Computed values

transition state of the gas-phase ligand exchange Co(acac)2 + BCl3 → Co(acac)Cl + BCl2OC(CH3)(CHC(CH3)(O)), quartet path, step 1 of 2; acac: acetylacetonate / ωB97X-D3(BJ) / Co-O distance (bond that the reaction breaks): 1.96 Å / Co-O Mayer bond order (bond that the reaction breaks): 0.91 / B-Cl distance (bond that the reaction breaks): 1.75 Å / B-Cl Mayer bond order (bond that the reaction breaks): 1.26 / Co-Cl distance (bond that the reaction forms): 3.12 Å / Co-Cl Mayer bond order (bond that the reaction forms): 0.07